Simulation summary

With PET-MAD-S 1.6 (machine-learned potential), we obtain for Au2CaSiS4 in Pmn21 an isotropic shear modulus μ (Hill approximation) of 8.65 GPa, an isotropic Young's modulus in the Voigt–Reuss–Hill (VRH) scheme of 23.56 GPa, a ν_VRH of 0.362, a v_L (polycrystal) of 2.756 km/s, a polycrystalline shear wave velocity of 1.283 km/s and an elastic Debye temperature θ_D of 150.6 K.